DFT results

gas-phase dissociative ionization e⁻ + aniline → C6H6N⁺ (SMILES [NH]c1ccccc1) + H + 2 e⁻ by PBE0-D3(BJ)//ωB97X-D3(BJ) => thermodynamic threshold (T = 0 K) 11.87 eV
reaction MgF(NH2)(g) + e⁻ → MgF(g) + NH2⁺(g) + 2e⁻ by CCSD(T)//ωB97X-D3(BJ) (remark: not checked against measurements) => thermodynamic threshold (T = 0 K) 14.69 eV
the gas-phase ion-pair formation e⁻ + SbOF3 → SbF3⁺ + O⁻ + e⁻ by CCSD(T)//ωB97X-D3(BJ) (remark: not checked against measurements) => thermodynamic threshold (T = 0 K) 12.67 eV
the gas-phase dissociative ionization e⁻ + InF(NH2)2 → InF(NH2)⁺ + NH2 + 2 e⁻ by r²SCAN-D4//ωB97X-D3(BJ) (remark: not checked against measurements) => thermodynamic threshold (T = 0 K) 10.55 eV